| Crystal | Symmetry | Method | Remark | ΔE_mix vs. Pm3̄m ScAg and Pm3̄m ScCu [meV/atom] |
|---|---|---|---|---|
| Sc₄CuAg₃ | Im3̄m | WC | doubtful: it includes the strain energy of another functional's geometry | 18.68 |